Computed values

near-interface O vacancy complexed with 2 F atoms at Al2O3/cation-terminated In0.5Ga0.5As(001), 0.1 Å into the In0.5Ga0.5As from interface 1, the upper cation-terminated (001) face of In0.5Ga0.5As against Al2O3
functional: DFT-HSE06
remark: one site in one model; shallow levels aren't counted; a nearby site is lower; a lower state of another sort isn't counted
charge state stable throughout the band gap of In0.5Ga0.5As: 0.00 e